Calculated properties

Within MS-PBEl, monoclinic Ta$_2$Se$_5$ [C2/m, no. 12] is found to have a calculated band gap of 0.0 eV.

tetragonal Hg$_3$ZnTe$_4$ [I$\bar{4}$2m, no. 121] was studied in Stillinger-Weber (force field), where its isotropic shear modulus μ (Hill approximation) equals 15.68 GPa, its VRH-averaged elastic modulus E equals 42.12 GPa, its elastic modulus C$_{11}$ equals 60.61 GPa, its elastic modulus C$_{12}$ equals 36.59 GPa, its elastic modulus C$_{13}$ equals 36.78 GPa and its elastic modulus C$_{33}$ equals 60.60 GPa.

GaAl5N4P2 [P3m1] (at 4.5 GPa) was studied in rMS-RPBEl, where its mean atomic volume equals 13 Å^3/atom.

orthorhombic HgZnSTe [I2$_1$2$_1$2$_1$, no. 24] (+0.75% uniaxial strain along [001]) was studied in r²SCAN+SOC, where its calculated band gap equals 0.5 eV.

Sn2Si3Ge5 [R3m] was studied in PET-OMAD-S (machine-learned potential) (remark: without LO-TO splitting), where its top zone-centre optical mode equals 378 cm-1.

Within r²SCAN+SOC, tetragonal ZrZnAg$_2$ [I$\bar{4}$m2, no. 119] is found to have a mean density of states in a window of roughly ±0.2 eV centred on E$_F$ of 0.385 states/eV per atom and a Fermi velocity averaged over the Fermi surface of 4.899 10⁵ m/s.

Within r2SCAN, Fe3Rh [Pm-3m] (remark: not the ground state) is found to have a net spin moment of 2.5 Bohr magnetons per atom. In experiments on Fe0.75Rh0.25 (alloy), the saturation moment per atom is 2.39 μB (0 K).

Within PBEsol, CdPdAu6 [I4/mmm] is found to have a mean atomic volume of 17 Å^3/atom.

orthorhombic Cd$_5$Se$_3$Te$_2$ [Imm2, no. 44] was studied in PBEsol (remark: without LO-TO splitting), where its top zone-centre optical mode equals 188 cm-1.

Within optB88-vdW, tetragonal BaPtSi$_3$ [I4mm, no. 107] (remark: without LO-TO splitting) is found to have a top zone-centre optical mode of 316 cm-1.

Within GW (G0W0@r²SCAN), trigonal Sr$_3$Ti$_2$SnO$_9$ [P$\bar{3}$m1, no. 164] is found to have a calculated band gap of 4.4 eV.

Within HSE06+D3, ScBrI2 [C2/m] is found to have a calculated band gap of 2.3 eV.